Calculated properties

Formula & Case & Method & Remark & Barrier to domain-wall motion in the defect-free reference, same wall area [eV] \\
\hline
a proton bound to O at the 180° domain wall on (100) in polar orthorhombic (Pca21) Hf0.5Zr0.5O2 & with the tetragonal pattern reversed and the polar layers in register, cations ordered in planes that alternate along c, charge +1, defect at (0.25, 0.75, 0.25) of the non-polar parent's cell, 3-fold O site, one defect per 51 Å² of wall, wall moving with oxygen crossing the cation plane & HSE06 on r²SCAN+rVV10 geometries & not checked against measurements & 0.106 \\
Y in place of Hf paired with a vacancy of O at the 180° domain wall on (010) in polar orthorhombic (Pca21) HfO2 & with the tetragonal pattern reversed and the polar layers in register, which is locally Pbca, charge +1, defect at (0, 0, 0) and (0.25, -0.25, 0.25) of the non-polar parent's cell, 3-fold O site, one defect per 53 Å² of wall, wall moving with oxygen staying in its cation tetrahedron & HSE06 on r²SCAN+rVV10 geometries & not checked against measurements & 1.934 \\
B substituting for Al paired with O substituting for N at the 180° domain wall on (11$\bar{2}$0) in wurtzite AlN & migration of an armchair inversion boundary held planar, one defect pair per 107 Å² of wall, overall charge +1, nonpolar parent-cell positions (0.333, 0.667, 0) and (-0.333, 0.333, 0) & r²SCAN on r²SCAN+rVV10 geometries & not checked against measurements & 2.048 \\
Al_Hf + V_O complex at the (100)-plane 180° domain wall in Pca2₁ orthorhombic HfO$_{2}$ & with the tetragonal pattern reversed and the polar layers in register, charge +1, defect at (0, 0, 0) and (0.25, -0.25, -0.25) of the non-polar parent's cell, 3-fold O site, one defect per 51 Å² of wall, wall moving with oxygen crossing the cation plane & r²SCAN on r²SCAN+rVV10 geometries & not checked against measurements & 0.090 \\
Y in place of Hf paired with a vacancy of O at the 180° domain wall on (010) in polar orthorhombic (Pca21) Hf0.5Zr0.5O2 & with the tetragonal pattern reversed and the polar layers in register, which is locally Pbca, cations ordered in planes that alternate along c, charge +1, defect at (0, 0, 0) and (-0.25, -0.25, -0.25) of the non-polar parent's cell, 3-fold O site, one defect per 53 Å² of wall, wall moving with oxygen crossing the cation plane & PBEsol on r²SCAN+rVV10 geometries & not checked against measurements & 0.729 \\
proton bound to O at the 180° domain wall on (100) in tetragonal BaTiO3 & a and b constrained to SrTiO$_{3}$ substrate values, total defect charge q = +1, defect at x, y, z = (0.5, 0, 0.5) in the non-polar parent phase cell, one per 65 Å² of wall area, no bowing or kinks during wall motion & r²SCAN on r²SCAN+rVV10 geometries & not checked against measurements & 0.312 \\
Gd_Hf point defect in Pca21-HfO$_{2}$, located at the 90° domain wall (head-to-tail configuration, wall plane (011)) & twin wall (a,b,c) → (a,c,b), defect of charge -1 at fractional coordinates (0.5, 0.5, 0) of the nonpolar parent phase, one per 74 Å² of wall, no oxygen leaves its cation tetrahedron as the wall moves & PBEsol on r²SCAN+rVV10 geometries & not checked against measurements & 0.079 \\
substitutional Mg on the Al site at the 180° domain wall lying in the (10$\bar{1}$0) plane of wurtzite AlN & zigzag wall with the IDB* structure, biaxial strain ⊥ c = +2%, q = -1, wall area 93 Å²/defect, wall planarity enforced during motion & PBEsol on r²SCAN+rVV10 geometries & not checked against measurements & 2.288 \\